{"formula": "MgZn2S2Se", "sg": "P3m1, #156", "case": "+1.5% equibiaxial strain in (0001)", "xc": "DFT-PBE", "energy relative to the unstrained cell [meV/atom]": 3.543, "mean in-plane stress, positive in tension [GPa]": 1.742}
{"formula": "AlBN2", "sg": "R3m, #160", "case": "uniaxial strain ∥ [0001]: +1%", "xc": "PET-MAD-S 1.6+D3(BJ) (machine-learned potential)", "energy relative to the unstrained cell [meV/atom]": 1.738, "uniaxial stress, positive in tension [GPa]": 6.862}
{"formula": "NaNbO3", "sg": "Pna2_1, #33", "case": "+3% (001) biaxial strain, out-of-plane dimension fixed", "xc": "DFT (LDA)", "energy relative to the unstrained cell [meV/atom]": 15.82, "mean in-plane stress, positive in tension [GPa]": 7.052}
{"formula": "ordered Ga0.75Al0.25N", "sg": "Pm, #6", "case": "uniaxial strain ∥ [010]: -1.2%", "xc": "PET-OMAD-S+D3(BJ) (machine-learned potential)", "energy relative to the unstrained cell [meV/atom]": 1.380, "uniaxial stress, positive in tension [GPa]": -3.383}
{"formula": "HfTiGe2", "sg": "Pmma", "case": "+1.2% biaxial strain in the (001) plane", "xc": "MACE-MPA-0 (machine-learned potential)", "remark": "doubtful", "energy relative to the unstrained cell [meV/atom]": 4.115, "mean in-plane stress, positive in tension [GPa]": 2.986}
{"formula": "ordered Mg0.5Cd0.25Hg0.25Te", "sg": "Cm, #8", "case": "+1.5% (001) biaxial strain, out-of-plane dimension fixed", "xc": "MACE-MPA-0 (machine-learned potential)", "energy relative to the unstrained cell [meV/atom]": 3.732, "mean in-plane stress, positive in tension [GPa]": 1.085}
{"formula": "Sr2InTaO6", "sg": "C2/m", "case": "+2% biaxial strain in the (100) plane", "xc": "DFT-PBEsol", "energy relative to the unstrained cell [meV/atom]": 9.635, "mean in-plane stress, positive in tension [GPa]": 5.787}
{"formula": "ordered BaZr0.5Ti0.5O3", "sg": "P4/mmm, #123", "case": "-2.4% equibiaxial strain in (100)", "xc": "rigid-ion Morse (force field)", "energy relative to the unstrained cell [meV/atom]": 18.32, "mean in-plane stress, positive in tension [GPa]": -9.236}
{"formula": "InGaTe2", "sg": "I222", "case": "+1.6% biaxial strain in the (001) plane", "xc": "DFT-PBE", "energy relative to the unstrained cell [meV/atom]": 2.099, "mean in-plane stress, positive in tension [GPa]": 0.679}
{"formula": "ordered In0.5Al0.5Sb", "sg": "P-4m2, #115", "case": "-0.75% equibiaxial strain in (001)", "xc": "DFT-PBE", "energy relative to the unstrained cell [meV/atom]": 0.760, "mean in-plane stress, positive in tension [GPa]": -0.500}
{"formula": "21R-SiC", "case": "+4.5% strain along the [1-100] axis, no transverse cell relaxation", "xc": "SevenNet-l3i5 (machine-learned potential)", "energy relative to the unstrained cell [meV/atom]": 24.80, "uniaxial stress, positive in tension [GPa]": 16.61}
{"formula": "cubic ZrN", "case": "uniaxial strain ∥ [001]: -0.75%", "xc": "MACE-MPA-0 (machine-learned potential)", "energy relative to the unstrained cell [meV/atom]": 0.941, "uniaxial stress, positive in tension [GPa]": -3.307}
{"formula": "LiFeP2O7", "sg": "P2_1, #4", "case": "-3% strain along the [001] axis, no transverse cell relaxation", "xc": "SevenNet-l3i5 (machine-learned potential)", "remark": "not the ground state", "energy relative to the unstrained cell [meV/atom]": 4.594, "uniaxial stress, positive in tension [GPa]": -4.006}
{"formula": "Y4AsO4Cl", "sg": "P2/m, #10", "case": "uniaxial strain ∥ [010]: +1%", "xc": "MACE-MPA-0+D3(BJ) (machine-learned potential)", "energy relative to the unstrained cell [meV/atom]": 0.602, "uniaxial stress, positive in tension [GPa]": 1.123}
{"formula": "FeSi-type RuSi", "sg": "P2_13, #198", "case": "-1.5% equibiaxial strain in (001)", "xc": "CHGNet 0.3.0 (machine-learned potential)", "energy relative to the unstrained cell [meV/atom]": -1.960, "mean in-plane stress, positive in tension [GPa]": 0.816}
{"formula": "Na6PBi", "sg": "P-6m2, #187", "case": "+2.25% equibiaxial strain in (0001)", "xc": "WC", "energy relative to the unstrained cell [meV/atom]": 4.630, "mean in-plane stress, positive in tension [GPa]": 1.147}
{"formula": "HfO2", "sg": "P42/nmc", "case": "+2% biaxial strain in the (001) plane", "xc": "vdW-DF-cx", "energy relative to the unstrained cell [meV/atom]": 16.05, "mean in-plane stress, positive in tension [GPa]": 11.26}
{"formula": "Cu2AuAg", "sg": "Pmm2, #25", "case": "+1% equibiaxial strain in (001)", "xc": "DFT-PBEsol", "energy relative to the unstrained cell [meV/atom]": 1.778, "mean in-plane stress, positive in tension [GPa]": 2.068}
{"formula": "C", "case": "free-standing 2D crystal, εyy = +2.25%, other strain components zero, y in-plane and ⊥ shortest lattice vector", "xc": "DFT-PBEsol", "energy relative to the unstrained cell [meV/atom]": 13.63, "uniaxial stress, positive in tension [N/m]": 7.600}
{"formula": "trigonal Te", "sg": "P3121", "case": "+2.25% uniaxial strain along [1-100]", "xc": "DFT-PBEsol", "energy relative to the unstrained cell [meV/atom]": 1.436, "uniaxial stress, positive in tension [GPa]": 0.637}
{"formula": "Pd4Au3Ag", "sg": "C2/m", "case": "+1.5% biaxial strain in the (100) plane", "xc": "EAM (force field)", "energy relative to the unstrained cell [meV/atom]": 2.883, "mean in-plane stress, positive in tension [GPa]": 1.883}
{"formula": "ZrTi6N7", "sg": "C2/m, #12", "case": "+0.75% equibiaxial strain in (001)", "xc": "SevenNet-l3i5 (machine-learned potential)", "energy relative to the unstrained cell [meV/atom]": 1.723, "mean in-plane stress, positive in tension [GPa]": 3.692}
{"formula": "LiFeN", "sg": "P6_3mc, #186", "case": "+1.5% strain along the [0001] axis, no transverse cell relaxation", "xc": "DFT-PBEsol", "energy relative to the unstrained cell [meV/atom]": 0.569, "uniaxial stress, positive in tension [GPa]": 1.469}
{"formula": "LaFe4Sb12", "sg": "Im-3", "case": "+1.5% biaxial strain in the (111) plane", "xc": "MACE-MPA-0 (machine-learned potential)", "energy relative to the unstrained cell [meV/atom]": 5.161, "mean in-plane stress, positive in tension [GPa]": 2.381}